Calculated properties

The O atom (of those within 4 Å) whose 1s level changes most at an O vacancy (charge +2) in a-InGaZnO (In:Ga:Zn = 2:3:1) was studied in LAK on r2SCAN geometries (remark: such values missed their lab check; a learned potential made the glass; some sites include a lasting rearrangement of the glass), where its ¹⁷O NMR quadrupolar coupling magnitude abs(C_Q), averaged over 36 sites equals 3.89 MHz, its smallest absolute ¹⁷O quadrupole coupling constant C_Q among 36 sites equals 1.36 MHz, its maximum absolute nuclear quadrupole coupling constant C_Q of oxygen-17 among 36 sites equals 6.31 MHz, its standard deviation (1σ) of the magnitude of the ¹⁷O quadrupolar coupling constant C_Q over 36 sites equals 1.31 MHz, its unsigned ¹⁷O QCC (C_Q), avg. of the 8 O(2 In, 1 Ga) sites equals 5.03 MHz and its ⟨abs(C_Q)⟩ of ¹⁷O over 5 sites bonded to 2 In, 1 Ga and 1 Zn equals 2.65 MHz.